SmOF(0 0 1) slab in Pnma, 10.2 Å film by MACE-MPA-0+D3(BJ) (machine-learned potential) -> surface energy 1.20 J/m²
Hf5RhSb2 in I4/mcm, (101) surface, 7.3 Å film by DFT (PBEsol) -> surface energy 1.72 J/m²
Ca₄LaSe₅(1 1 0) slab in I4/mmm, 8.9 Å film by PET-OMat-S (machine-learned potential) -> surface energy 0.38 J/m²
HfCu₂(1 1 0) slab in I4/mmm, 6.9 Å film by r2SCAN meta-GGA -> surface energy 1.64 J/m²
CeSbTe(0 0 1) slab in P4/nmm, 9.0 Å film by r2SCAN meta-GGA -> surface energy 0.31 J/m²
ZnInAsSe(112̄0) slab in R3m, 8.3 Å film by HSE06 hybrid DFT -> surface energy 0.41 J/m²
LaPtInGa₂(1 0 0) slab in P4/nmm, 6.6 Å film by optB88-vdW (remark: doubtful: it includes the strain energy of another functional's geometry) -> surface energy 1.04 J/m²
SrPdSi₃(1 0 0) slab in I4mm, 6.4 Å film by r2SCAN meta-GGA -> surface energy 0.91 J/m²
Ag₂GeS₂Te(1 0 0) slab in Imm2, 8.3 Å film by HISS (remark: doubtful: it includes the strain energy of another functional's geometry) -> surface energy 0.28 J/m²
CdInPS(112̄0) slab in R3m, 8.3 Å film by HSE06 hybrid DFT -> surface energy 0.52 J/m²
AgF(101̄0) slab in P6₃/mmc, 5.3 Å film by PET-MAD-S 1.6 (machine-learned potential) -> surface energy 0.39 J/m²
FeIr₂Rh(1 0 0) slab in I4/mmm, 3.8 Å film by r2SCAN meta-GGA -> surface energy 2.85 J/m²
Sc₄IrCu₂Zn(101̄0) slab in R3̄m, 6.6 Å film by rev-vdW-DF2 (remark: doubtful: it includes the strain energy of another functional's geometry) -> surface energy 1.69 J/m²
Mg₂PbS₃(112̄0) slab in P3̄m1, 5.7 Å film by DFT (PBEsol) -> surface energy 0.84 J/m²
CaAu₂Si₂(1 0 0) slab in I4/mmm, 12.9 Å film by HSE06 hybrid DFT (remark: doubtful: it includes the strain energy of another functional's geometry) -> surface energy 0.99 J/m²
NbV₂C(0 1 0) slab in Cmcm, 8.8 Å film by HSE06 hybrid DFT (remark: doubtful: it includes the strain energy of another functional's geometry) -> surface energy 3.23 J/m²